Computed values

Task: estimate the DFT (LDA) result for CdTe (cadmium telluride) [P6_3/mmc, no. 194].
Answer: formation enthalpy -0.2 eV atom⁻¹
Experimentally, CdTe (F-43m) has a formation enthalpy of -102.6 kJ/mol (298 K).

Task: estimate the PET-OMAD-S (machine-learned potential) result for BaZrSe3 (barium zirconium selenide) [Pnma, no. 62].
Answer: formation enthalpy -1.7 eV atom⁻¹

Q: What does DFT (r2SCAN) give for LiAlO2 (lithium aluminate) [P4_12_12, no. 92]?
A: The formation enthalpy is -3.0 eV atom⁻¹.
Measurements on it find a formation enthalpy of -1188.7 kJ/mol (γ, 298.15 K, solution calorimetry).

Q: What does DFT-PBE give for Nb4Ir3P8 [P-4m2, no. 115]?
A: The formation enthalpy is -0.5 eV atom⁻¹.

Q: What does r2SCAN+rVV10 give for Bi2Te3 (bismuth telluride) [R-3m, no. 166] (remark: doubtful: it includes the strain energy of another functional's geometry)?
A: The formation enthalpy is -0.3 eV atom⁻¹.
When Bi2Te3 (R-3m) is measured, the formation enthalpy is -77.4 kJ/mol (298 K).

Task: estimate the PET-MAD-S 1.6 (machine-learned potential) result for In3PAs2 [Imm2, no. 44].
Answer: formation enthalpy -0.4 eV atom⁻¹

Q: What does DFT (r2SCAN) give for Sr2TiRuO6 [I4/m, no. 87]?
A: The formation enthalpy is -2.8 eV atom⁻¹.

Task: estimate the DFT (LDA) result for NbP (niobium phosphide) [P6_3/mmc, no. 194] (NiAs-type before relaxation).
Answer: formation enthalpy -1.0 eV atom⁻¹